Calculated properties

- gas-phase reaction GaMe2(OiPr) → GaMe2 + OiPr: a collision-limit estimate on ωB97M(2)//PBE0-D3(BJ) (remark: not checked against measurements) log10 of the upper limit to the high-pressure-limit rate constant (s⁻¹) at 200 °C -26.4, log10 of the upper limit to the high-pressure-limit rate constant (s⁻¹) at 300 °C -18.4, log10 of the upper limit to the high-pressure-limit rate constant (s⁻¹) at 400 °C -12.8